Computed values

crystal  symmetry  case  theory  remark  result
Ba₂FeZnN  P4/mmm, no. 123  -  rev-vdW-DF2  not the ground state; doubtful  ΔHf -0.3 eV atom⁻¹
HgZn4S2Te3  R3m  -  PBEsol  -  ΔHf -0.4 eV atom⁻¹
B₅Al₃PSb₇  Pmm2, no. 25  under uniaxial strain of -1.6% in the [100] direction  r2SCAN  -  a-axis length 3.809 Å; b 7.832 Å; lattice parameter c 11.25 Å; ρ_calc 5.036 g/cm³; mean nearest-neighbor separation 2.302 Å; d_min(P–first shell) 2.027 Å
Rb₂AgCuTe₂  P6̄m2, no. 187  -  r²SCAN50  -  calculated electronic band gap 3.7 eV
TlPtAsO₆  P312, no. 149  -  MACE-MPA-0 (machine-learned potential)  -  Hill shear modulus 45.92 GPa; Hill-averaged Young's modulus 119.7 GPa; elastic tensor component C11 236.9 GPa; elastic tensor component C12 106.3 GPa; elastic tensor component C13 55.24 GPa; elastic tensor component C33 105.2 GPa
Cu3AlS4  I-42m  -  HSE06  doubtful: it includes the strain energy of another functional's geometry  ΔHf -0.5 eV atom⁻¹
Zn₃STe₂  C222, no. 21  (001)-plane biaxial strain: -2.25%  PBEsol  -  volume per atom 22 Å3/atom
Ga₅Al₃P₈  Amm2, no. 38  -  PBEsol  -  ΔHf -0.5 eV atom⁻¹